DFT results

formula	space group	case	measured	theory	remark	result
hexagonal CSiO4	P-6m2, No. 187	-	-	LAK	-	electron effective mass 0.68 m₀
tetragonal SnTaBa2O6	P4/mmm, No. 123	-	-	DFT-PBEsol	-	near-Fermi-level density of states (DOS, window half-width ≈ 0.2 eV) 0.067 states/eV per atom
monoclinic lithium aluminum iodide (LiAlI4)	P21/m, No. 11	-	-	PBE+D3(BJ)	-	density ρ 4.079 g cm⁻³; average nearest-neighbor distance ⟨dNN⟩ 2.574 Å
Mo2PtNiSi4	Pm	-	-	DFT-PBEsol	-	density ρ 8.305 g cm⁻³; average nearest-neighbor distance ⟨dNN⟩ 2.331 Å; unit cell dimension a 5.531 Å; cell parameter along the b axis 3.461 Å; c 5.941 Å; lattice parameter β (conventional cell) 101.1 °
Pb2LaTaO6	Pmm2	-	-	DFT-PBE	-	calculated smallest valence-to-conduction band gap at the same k-point 2.062 eV
tetragonal Zn6K2O7	P42/mnm, No. 136	biaxially strained by -0.75% in the (100) plane	-	DFT-HSE06	-	calculated electronic band gap 2.51 eV
Ga2AlN3	Immm	+1% uniaxial strain along [001], other dimensions held	-	DFT-r2SCAN	-	average nearest-neighbor distance ⟨dNN⟩ 2.069 Å; shortest center-to-vertex distance in the N coordination polyhedron 2.055 Å; longest N–neighbour distance in the first coordination sphere 2.134 Å
orthorhombic VTaTi2Si4	Pmmm, No. 47	-	-	DFT-PBEsol	-	bulk elastic modulus 162 GPa
cubic SrHfO3	Pm-3m	-	band gap = 6.1 eV (cubic perovskite)	HSE06@PBE	-	calculated electronic band gap 5.51 eV
orthorhombic AuLa	Cmcm, No. 63	biaxially strained by +1% in the (001) plane	-	DFT-r2SCAN	-	cell volume per atom 27.9 A^3/atom
MnNiAsBr	P3m1	at 16 GPa	-	DFT-PBEsol	-	calculated electronic band gap 0.00 eV
orthorhombic LiC	Immm, No. 71	biaxially strained by -2% in the (001) plane	-	PBEsol+D3	-	calculated electronic band gap 3.06 eV
cubic beryllium selenide (BeSe)	Fm-3m, No. 225	-	BeSe (sphalerite, F-43m): density = 4.315 g/cm³	DFT-r2SCAN	-	density ρ 4.916 g cm⁻³; average nearest-neighbor distance ⟨dNN⟩ 2.458 Å; unit cell dimension a 4.917 Å; minimum Be–neighbor distance d_min 2.458 Å
cubic Zn2Ge	Fm-3m, No. 225	-	-	DFT (LDA)	-	ΔEf 0.13 eV per atom
orthorhombic PtCo2Mn3Ge6	Cmmm, No. 65	-	-	optB88-vdW	-	near-Fermi-level density of states (DOS, window half-width ≈ 0.4 eV) 0.555 states/eV per atom; spin polarization near the Fermi level 8.41 %; maximum local spin moment 2.007 μB
rhombohedral CoPd	R-3m, No. 166	-	CoPd (Fm-3m): saturation moment per atom = 1.16 μB (extrapolated to 0 K and infinite field, magnetic induction)	AM05	not the ground state	net spin moment 0.00 μB/atom
Al4SbAs3	P-43m	-	-	PBEsol+D3(BJ)	-	hole eff. mass (directional harmonic avg.) 0.208 m₀
monoclinic NbTa2HfC4	Cm, No. 8	-	-	DFT (LDA)	-	calculated electronic band gap 0.00 eV
orthorhombic Hf4CN3	Pmmm, No. 47	ε_[001] = -2.4%, uniaxial	-	DFT-PBE	-	cell volume per atom 11.7 A^3/atom
trigonal MoNb2TiN4	P-3m1, No. 164	biaxially strained by -0.5% in the (0001) plane	-	PET-OMat-S (machine-learned potential)	-	cell volume per atom 10.5 A^3/atom
orthorhombic ordered Sn0.5Si0.5SF	Pmn21, No. 31	-	-	HSE06@PBE	-	calculated electronic band gap 1.93 eV
In2ScGaO6	P-6m2	-	-	DFT-r2SCAN	without LO-TO splitting	highest optical phonon frequency at Γ 669 cm^-1
monoclinic ordered Hf0.25Ti0.75Ge0.5Si1.5	P2, No. 3	-	-	MACE-MPA-0 (machine-learned potential)	without LO-TO splitting	highest optical phonon frequency at Γ 337 cm^-1
rhombohedral Zn3Cd3MgSe7	R3m, No. 160	-	-	PET-OMat-S (machine-learned potential)	-	ΔEf -0.73 eV per atom
CsLaZr2O6	Amm2	-3% uniaxial strain along [010], other dimensions held	-	DFT-PBE	-	hole eff. mass (directional harmonic avg.) 1.409 m₀; energy relative to the unstrained structure 10.65 meV/atom; uniaxial stress (tension positive) -7.800 GPa
monoclinic ordered Hf0.5Zr1.5Cu	P2/m, No. 10	[001], [010] shear strain component = +3%	-	PET-OMat-S (machine-learned potential)	-	energy relative to the unstrained structure 2.864 meV/atom; shear stress τ 1.585 GPa
LiMn2F6	P321	-	-	PBE+U	-	maximum local spin moment 4.630 μB
tetragonal NiPtFe6	P4/mmm, No. 123	biaxially strained by -2.25% in the (110) plane, cell otherwise fixed	-	DFT (LDA)	-	near-Fermi-level density of states (DOS, window half-width ≈ 0.2 eV) 1.163 states/eV per atom; spin polarization near the Fermi level -41.63 %; maximum local spin moment 2.562 μB
monoclinic ScYSi2O7	C2, No. 5	-	-	DFT-r2SCAN	-	calculated electronic band gap 5.29 eV
Ge3Si5	Amm2	-2% biaxial strain in the (100) plane	-	GFN1-xTB (tight binding)	-	energy relative to the unstrained structure 8.898 meV/atom; mean in-plane stress (negative in compression) -3.132 GPa
orthorhombic NbTi2Hf3N6	Amm2, No. 38	ε_[100] = +3%, uniaxial	-	DFT-PBEsol	-	unit cell dimension a 4.539 Å; cell parameter along the b axis 4.388 Å; c 13.16 Å; density ρ 10.24 g cm⁻³; average nearest-neighbor distance ⟨dNN⟩ 2.138 Å; shortest center-to-vertex distance in the Ti coordination polyhedron 2.127 Å
tetragonal ZnPtMn2	P4mm, No. 99	-	-	DFT-PBE	not the ground state	net spin moment 1.65 μB/atom